Computed values

magnesium germanium nitride (MgGeN2) in No. 122 | DFT (PBEsol) | effective mass of electrons: 0.23 m_0